Calculated properties

Within PBE, GaAl4Sb5 in R3m (+1.5% biaxial strain in the (0001) plane) (remark: doubtful: the gap is so narrow that the bands may be inverted) is found to have an electron effective mass of 0.04 m₀.